First-principles data

Task: estimate the r²SCAN result for monoclinic Nb2WSe2S4 (No. 8) (remark: doubtful: it includes the strain energy of another functional's geometry).
Answer: energy of mixing from Nb2WSe6 and Nb2WS6 in the C2/m structure 4.121 meV/atom